Simulation summary

| Compound | Symmetry | System | Method | Remark | Defect formation enthalpy ΔH_f [eV] |
|---|---|---|---|---|---|
| cubic GaAs | - | neutral missing arsenic atom, 32-atom supercell, As-rich conditions | SevenNet-l3i5 (machine-learned potential) | - | 2.6 |
| Mg3ZnO4 | Pm | neutral O vacancy (site 3 of 4), 32-atom cell, from the pure elements | DFT-PBEsol | - | 6.2 |
| Si2GeN4 | P2_1/m | neutral germanium antisite on the silicon site (site 1 of 2), 28-atom cell, chemical potentials of the pure elements | PET-OMat-S (machine-learned potential) | - | 2.6 |
| Fe | I4/mmm | neutral hydrogen in an interstitial position, 32-atom cell, chemical potentials of the pure elements | MACE-MPA-0 (machine-learned potential) | doubtful | 0.1 |
| HfPdSi | Pnma | neutral Pd vacancy, 24-atom cell, from the pure elements | DFT-PBE | - | 2.7 |
| Ga4Se3S | P3m1 | neutral S vacancy, 32-atom cell, from the pure elements | PBE+D3(BJ) | doubtful | 3.3 |
| MoN | P63/mmc | neutral N vacancy, 32-atom cell, Mo-rich | DFT-PBE | - | 0.4 |
| Hf2Ti4C3N3 | Cm | neutral missing hafnium atom (next to 2 C and 4 N), 36-atom cell, chemical potentials of the pure elements | PET-MAD-S 1.6 (machine-learned potential) | - | 5.3 |
| K2TaNbO6 | P4mm | neutral O vacancy (next to 1 Ta), 30-atom cell, from the pure elements | SevenNet-l3i5 (machine-learned potential) | - | 5.2 |
| MgSb2O6 | P4_2/mnm | neutral missing oxygen atom (site 2 of 2), 36-atom cell, chemical potentials of the pure elements | DFT-PBEsol | - | 3.7 |
| InGa2Al3N6 | Cm | neutral N vacancy (site 2 of 6), 36-atom cell, from the pure elements | PET-OMat-S (machine-learned potential) | - | 3.7 |
| Pt3PdSi4 | Pm | neutral missing silicon atom (site 2 of 4), 32-atom cell, chemical potentials of the pure elements | SevenNet-0 (machine-learned potential) | - | 0.5 |
| Ga2AlPAs2 | I-4m2 | neutral phosphorus antisite on the gallium site, 30-atom cell, chemical potentials of the pure elements | DFT (r2SCAN) | doubtful: it includes the strain energy of another functional's geometry | 2.9 |
| Hf3C2N | I4/mmm | neutral carbon antisite on the nitrogen site, 30-atom cell, chemical potentials of the pure elements | PET-OMAD-S (machine-learned potential) | - | 2.0 |
| dolomite-type BaB2TiO6 | R-3 | neutral missing boron atom, 30-atom cell, chemical potentials of the pure elements | DFT (r2SCAN) | - | 10.5 |
| HfTiZr2O8 | I-42m | neutral Zr vacancy, 24-atom cell, from the pure elements | DFT-PBEsol | doubtful: it includes the strain energy of another functional's geometry | 16.8 |
| Hf3ZrS8 | P-3m1 | neutral missing sulfur atom (site 2 of 4), 36-atom cell, chemical potentials of the pure elements | DFT (r2SCAN) | doubtful: it includes the strain energy of another functional's geometry | 3.6 |
| Sn2Si5Ge7 | Imm2 | neutral Si-on-Sn antisite, 28-atom cell, from the pure elements | PET-MAD-S 1.6 (machine-learned potential) | - | -0.1 |
| LiAlO2 | P41212 | neutral Al-on-Li antisite, 32-atom cell, from the pure elements | DFT (r2SCAN) | doubtful: it includes the strain energy of another functional's geometry | 4.3 |
| Al4GeSiS10 | Pmn2_1 | neutral missing sulfur atom (site 5 of 8), 32-atom cell, chemical potentials of the pure elements | DFT-PBE | - | 2.9 |
| RbLiCu2Te2 | P-3m1 | neutral Cu vacancy, 24-atom cell, from the pure elements | DFT-PBE | - | -0.2 |
| HfTiC2 | R-3m | neutral missing carbon atom, 28-atom cell, chemical potentials of the pure elements | PET-OMat-S (machine-learned potential) | - | 0.7 |
| TaMo3N4 | P-6m2 | neutral missing molybdenum atom (site 2 of 2), 32-atom cell, chemical potentials of the pure elements | DFT-PBEsol | - | 1.0 |
| Cs2SiF6 | Fm-3m | neutral Cu interstitial, 36-atom cell, from the pure elements | PBE+D3(BJ) | doubtful: it includes the strain energy of another functional's geometry | 4.0 |
| TaZrCu | I4mm | neutral missing zirconium atom, 27-atom cell, chemical potentials of the pure elements | DFT-PBEsol | - | 2.2 |
| Hf2ZrTiO8 | P2 | neutral titanium antisite on the hafnium site (site 2 of 2), 36-atom cell, chemical potentials of the pure elements | PET-OMat-S (machine-learned potential) | - | 1.7 |
| Ge9Si7 | Pm | neutral missing germanium atom (site 8 of 9), 32-atom supercell, Ge-rich conditions | MACE-MPA-0 (machine-learned potential) | - | 2.1 |
| GeSi5C6 | P3m1 | neutral C vacancy (site 1 of 6), 48-atom cell, from the pure elements | MS2 | doubtful: it includes the strain energy of another functional's geometry | 2.6 |
| KFe2As2 | I4/mmm | neutral missing potassium atom, 25-atom cell, chemical potentials of the pure elements | SevenNet-0 (machine-learned potential) | - | 1.3 |
| Mo7W | Im-3m | neutral missing molybdenum atom (next to 8 Mo), 32-atom supercell, Mo-rich conditions | DFT-PBEsol | - | 3.0 |
| ZnSnN2 | R3m | neutral hydrogen in an interstitial position, 28-atom cell, chemical potentials of the pure elements | LAK | doubtful: it includes the strain energy of another functional's geometry | 0.1 |
| TiNbW2Al12 | I4/mmm | neutral titanium antisite on the tungsten site, 32-atom cell, chemical potentials of the pure elements | DFT (r2SCAN) | - | -1.4 |